Simulation summary

DFT (r2SCAN) predicts that tetragonal ZrTiSnO$_{6}$ (P4$_{2}$nm) has a wavenumber of the most intense infrared band of 195 cm⁻¹, an absolute infrared intensity of the most intense band of 3068 km/mol, a total infrared intensity of 13790 km/mol and a highest longitudinal-optic (LO) polar mode frequency of 761 cm⁻¹.
DFT (r2SCAN) gives rhombohedral InHf$_{3}$F$_{15}$ (R-3c) a wavenumber of the most intense infrared band of 214 cm⁻¹, an absolute infrared intensity of the most intense band of 1583 km/mol, a total infrared intensity of 6832 km/mol and a highest longitudinal-optic (LO) polar mode frequency of 615 cm⁻¹.
r2SCAN+rVV10 and r2SCAN gives tetragonal AgGaGeSe$_{4}$ (I-4) a wavenumber of the most intense infrared band of 245 cm⁻¹, an absolute infrared intensity of the most intense band of 421 km/mol, a total infrared intensity of 1133 km/mol and a highest longitudinal-optic (LO) polar mode frequency of 291 cm⁻¹.
r2SCAN+rVV10 and r2SCAN predicts that orthorhombic CaCl$_{2}$·2H$_{2}$O (Pbcn) has a wavenumber of the most intense infrared band of 3609 cm⁻¹, an absolute infrared intensity of the most intense band of 1479 km/mol, a total infrared intensity of 6250 km/mol and a highest longitudinal-optic (LO) polar mode frequency of 3660 cm⁻¹.
DFT (r2SCAN) gives cubic Cs$_{3}$(NH$_{3}$)$_{4}$F$_{3}$ (I-43d) a wavenumber of the most intense infrared band of 3389 cm⁻¹, an absolute infrared intensity of the most intense band of 2382 km/mol, a total infrared intensity of 7038 km/mol and a highest longitudinal-optic (LO) polar mode frequency of 3404 cm⁻¹.
DFT (r2SCAN) gives monoclinic AgZnGaS$_{3}$ (Cm) a wavenumber of the most intense infrared band of 284 cm⁻¹, an absolute infrared intensity of the most intense band of 435 km/mol, a total infrared intensity of 1621 km/mol and a highest longitudinal-optic (LO) polar mode frequency of 410 cm⁻¹.
DFT (r2SCAN) gives proustite (silver thioarsenite) a wavenumber of the most intense infrared band of 322 cm⁻¹, an absolute infrared intensity of the most intense band of 448 km/mol, a total infrared intensity of 1081 km/mol and a highest longitudinal-optic (LO) polar mode frequency of 361 cm⁻¹.
r2SCAN+rVV10 and HSE06 predicts that rhombohedral CrGeSe$_{3}$ (R-3) has a wavenumber of the most intense infrared band of 289 cm⁻¹, an absolute infrared intensity of the most intense band of 243 km/mol, a total infrared intensity of 565 km/mol and a highest longitudinal-optic (LO) polar mode frequency of 300 cm⁻¹.